Calculated properties

compound	space group	system	functional	result
FeScO3	R32, No. 155	neutral V_O center (next to 2 Fe and 2 Sc), simulation box of 40 atoms	PBEsol0	calculated gap between filled and empty levels 2.143 eV; net spin moment of the cell 0.000 μB; largest spin moment on one atom 3.953 μB
ZrNi	-	slab cut parallel to the (010) plane, roughly 10 Å in thickness, outermost Zr sites occupied by Ti	DFT (PBE)	calculated band gap 0.00 eV
H5As2PO10	P-1	-	r2SCAN+D3(BJ)	volume 9.4 Å³/atom
GaAlN2	Pmc21, No. 26	Fe_Ga center, site fraction 1/8	MACE-MPA-0 (machine-learned potential)	substitution energy 2.35 eV